Task: estimate the CCSD(T)//ωB97X-D3(BJ) result for the gas-phase dissociative ionization e⁻ + SiCpH3 → SiH3⁺ + Cp + 2 e⁻ (remark: not checked against measurements).
Answer: 0 K thermochemical threshold energy 11.11 eV

Task: estimate the ωB97X-D3(BJ) result for gaseous CoH2Cl (name: chlorodihydridocobalt) (remark: a ground state's spin is unsure; a species has a lower, rearranged form).
Answer: mode 1 harmonic frequency (6 modes sorted low to high) 439 cm-1, mode 2 harmonic frequency (6 modes sorted low to high) 517 cm-1, mode 3 harmonic frequency (6 modes sorted low to high) 533 cm-1, mode 4 harmonic frequency (6 modes sorted low to high) 656 cm-1, mode 5 harmonic frequency (6 modes sorted low to high) 2196 cm-1 and mode 6 harmonic frequency (6 modes sorted low to high) 2230 cm-1